When monoclinic Rb2Se5(010) surface (C2/m) (film 21.2 angstroms in thickness) is calculated with LDA (remark: doubtful: it includes the strain energy of another functional's geometry), the surface energy γ is 0.3 J m-2.
We ran HSE06 on the (10-10) surface of Zr3Ti3GeSi2 (P-62m) (6.1 Å film) (remark: doubtful: it includes the strain energy of another functional's geometry) and found that its surface energy γ is 2.6 J m-2.
When the (11-20) surface of Cu3Al (P3m1) (6.6 Å film) is calculated with PBEsol, the surface energy γ is 1.5 J m-2.
When the (100) surface of TlHBr2 (I4/mcm) (3.7 Å film) is calculated with SevenNet-0 (machine-learned potential), the surface energy γ is 0.1 J m-2.
We ran MACE-MPA-0 (machine-learned potential) on the (001) surface of PdNi2P (Cmcm) (13.0 Å film) and found that its surface energy γ is 1.8 J m-2.
When monoclinic Ca2Pd6Sb(100) surface (C2/m) (film 9.5 angstroms in thickness) is calculated with PET-MAD-S 1.6 (machine-learned potential), the surface energy γ is 1.2 J m-2.
When the (111) surface of USn3 (Pm-3m) (5.2 Å film) is calculated with PBEsol (remark: not the ground state), the surface energy γ is 1.0 J m-2.
We ran HSE06 on orthorhombic TiAl5(100) surface (Cmmm) (film 7.9 angstroms in thickness) (remark: doubtful: it includes the strain energy of another functional's geometry) and found that its surface energy γ is 1.4 J m-2.
When tetragonal BaIr2BAs(100) surface (I4mm) (film 6.0 angstroms in thickness) is calculated with PBEsol, the surface energy γ is 1.5 J m-2.
We ran r²SCAN on the (100) surface of Rb2NaHgF6 (I4/m) (9.2 Å film) and found that its surface energy γ is 0.4 J m-2.
When the (001) surface of RhCo (P2/m) (6.3 Å film) is calculated with PET-OMat-S (machine-learned potential), the surface energy γ is 1.9 J m-2.
We ran PBEsol on the (010) surface of TaPt5 (Cmmm) (17.7 Å film) and found that its surface energy γ is 1.9 J m-2.